DFT results

C3Se8 in P-1, triclinic, at a pressure of 1 GPa by HISS → calculated band-gap energy 1.89 eV
BaCdSr2Te4 in P2/m, monoclinic by r²SCAN → calculated band-gap energy 1.06 eV
Ti5Te4 in I4/m by r²SCAN → calculated band-gap energy 0.00 eV
AlO6SbZn2 in R3, rhombohedral, in the unit cell of ScZn2SbO6 by HSE → calculated band-gap energy 3.07 eV
Mn2IrCo2CuAl2 in I222 by GGA-PBEsol → calculated band-gap energy 0.00 eV
CuZnScSe3 in Cm by HSE → calculated band-gap energy 1.59 eV
HfNbVTe6 in P3m1 by HSE → calculated band-gap energy 0.00 eV
Ge4Nb3Ti3 in Amm2, orthorhombic, biaxial ε∥ = -1%, (001) plane by r²SCAN → calculated band-gap energy 0.00 eV
In2P4SnZn in Amm2, orthorhombic by r²SCAN → calculated band-gap energy 0.25 eV
PtS3SeV in Pm, monoclinic by r2SCAN+rVV10 (remark: doubtful: the cells may differ in a second way, such as a distortion that only some of them made, so their differences needn't come from the stated change) → calculated band-gap energy 0.22 eV
TaSn3S2Se6 in P2/m by rev-vdW-DF2+SOC → calculated band-gap energy 0.00 eV
CaO6SrZr2 in I-42m, tetragonal, at a pressure of 4 GPa by BEEF-vdW → calculated band-gap energy 3.88 eV
CaNi2O4Sr in I4/mmm, tetragonal by PBEsol+DMFT → calculated band-gap energy 0.60 eV
Co2Ga2Yb in I4/mmm, tetragonal by HSE → calculated band-gap energy 0.00 eV
ClFH8N2 in F-43m, cubic by WC → calculated band-gap energy 5.41 eV
Pb3SeTe5Zn3 in Cm, monoclinic by HSE → calculated band-gap energy 0.73 eV
AlB4Mn2W in Pmmm, orthorhombic, in the unit cell of CrMn2AlB4 by GGA-PBEsol → calculated band-gap energy 0.00 eV
Sr2ZrTaO6 in Fm-3m, on the lattice of Ba2ZrTaO6 by HSE → calculated band-gap energy 0.00 eV
O4ScW in Cmmm, orthorhombic by r2SCAN-L → calculated band-gap energy 0.00 eV
Ge4Ni3Y2Zn in P-4m2, tetragonal, at a pressure of 16 GPa by HSE → calculated band-gap energy 0.00 eV
FePd8Cu2 in C2/m by HSE → calculated band-gap energy 0.00 eV
GaMg2 in P-62c, hexagonal, at a pressure of 8 GPa by HSE → calculated band-gap energy 0.00 eV
BiLi9Sb2 in Immm, orthorhombic by HSE → calculated band-gap energy 1.04 eV
ReSSe5W2 in Cm, monoclinic by LAK → calculated band-gap energy 0.00 eV
CdPb5SeTe5 in P3m1, trigonal, biaxial ε∥ = -1.6%, (0001) plane by r²SCAN → calculated band-gap energy 0.65 eV
As3B5PSb in R3m, rhombohedral, biaxial ε∥ = +1%, (10-10) plane by HSE → calculated band-gap energy 0.96 eV
Sc2Mn2Ga2C in C2/m, at 5 GPa by LDA → calculated band-gap energy 0.00 eV
Mo2VSi2 in P4/mbm, -1.2% biaxial strain in the (001) plane by LDA → calculated band-gap energy 0.00 eV
AgAl3InRu2 in Amm2, orthorhombic, biaxial ε∥ = +2.4%, (001) plane by r2SCAN+SOC → calculated band-gap energy 0.00 eV
CuHg2InS4 in Pmn21 by r2SCANh+SOC → calculated band-gap energy 0.57 eV
B3Zr2 in Cmcm, orthorhombic, uniaxially strained by +2% along [001], zero transverse strain by r²SCAN → calculated band-gap energy 0.00 eV
Cd2S2TeZn in P3m1, trigonal by HSE12s → calculated band-gap energy 0.57 eV